Task: estimate the r²SCAN+rVV10 result for a-AlSiOxNy (Al:Si = 78:22, O:N = 93:7) (remark: a learned potential made the glass).
Answer: mass density (ρ) 2.989 g/cm^3, elastic modulus 138.006 GPa, average cation CN 4.397, average bond distance 1.777 Å and formation energy relative to the pure elements -2.991 eV/atom